Computed values

LDA run on sodium niobate (NaNbO₃) (space group Pna2₁), (001)-plane biaxial strain: -1.5% finished: E_strained − E_unstrained = 4.127 meV per atom, mean biaxial stress (tension positive) = -3.788 GPa
CHGNet 0.3.0 (machine-learned potential) run on Co6 Ta1 W1 (space group P4/mmm), (001)-plane biaxial strain: +1.6% finished: E_strained − E_unstrained = 2.977 meV per atom, mean biaxial stress (tension positive) = 2.570 GPa
LDA run on Sn2NF (space group Pmn21), -2% uniaxial strain along [100] finished: E_strained − E_unstrained = 1.795 meV per atom, uniaxial stress (+ tensile, − compressive) = -1.675 GPa
TPSS run on ordered Sn₀.₅Si₀.₅O₂ (space group Pc), (001)-plane biaxial strain: +2% finished: E_strained − E_unstrained = 2.736 meV per atom, mean biaxial stress (tension positive) = 1.583 GPa
PET-OMat-S (machine-learned potential) run on ordered Sc₀.₈In₀.₂N (space group C2/m), +2% axial strain along [100] at fixed cross-section finished: E_strained − E_unstrained = 5.392 meV per atom, uniaxial stress (+ tensile, − compressive) = 7.244 GPa
PET-OMat-S (machine-learned potential) run on Fe1 Na1 O6 Y2 (space group R3̄), +1.5% uniaxial strain parallel to [0001] finished: E_strained − E_unstrained = 1.079 meV per atom, uniaxial stress (+ tensile, − compressive) = 1.839 GPa
PET-MAD-S 1.6 (machine-learned potential) run on Ga3AlN4 (space group Cm), +2% biaxial strain in the (100) plane finished: E_strained − E_unstrained = 11.95 meV per atom, mean biaxial stress (tension positive) = 8.287 GPa
GGA-PBEsol run on SnSi11 (space group Cm), +3% biaxial strain in the (001) plane finished: E_strained − E_unstrained = 18.15 meV per atom, mean biaxial stress (tension positive) = 4.397 GPa
GFN1-xTB (tight binding) run on ordered Ge₀.₂₅Si₀.₇₅ (space group P4̄m2), (100)-plane biaxial strain: -1.5% finished: E_strained − E_unstrained = 5.159 meV per atom, mean biaxial stress (tension positive) = -2.457 GPa
SevenNet-0 (machine-learned potential) run on rock-salt ScSb (space group Fm-3m), +2% uniaxial strain along [001], other dimensions held finished: E_strained − E_unstrained = 2.923 meV per atom, uniaxial stress (+ tensile, − compressive) = 1.752 GPa
r2SCAN+D3(BJ) run on Mo3WS8 (space group Imm2), +1% biaxial strain in the (010) plane finished: E_strained − E_unstrained = 3.032 meV per atom, mean biaxial stress (tension positive) = 2.864 GPa
PET-OMAD-S (machine-learned potential) run on C1 Se1 W1, atomically thin sheet, +1.5% in-plane biaxial strain finished: E_strained − E_unstrained = 2.130 meV per atom, average in-plane stress (tensile positive) = 1.065 N/m